DFT (r2SCAN) predicts that ScHf4TaGe4 (space group Pm) has a volumetric mass density of 11.08 g cm⁻³, a decomposition energy ΔEd (compound minus competing phases) of 35 meV atom⁻¹, a cohesive energy per atom of 6.02 eV atom⁻¹ and a density of states at the Fermi level of 0.62 per eV per atom.
r2SCAN, for the best-conducting or the mean polarisation gives RhPtZn3Sn2 (space group P63/mmc) (remark: above a zero of ε1 at 2.33 eV that is too damped to count) a lowest plasmon energy ħω_p (highest-conductivity or averaged polarization) of 13.92 eV.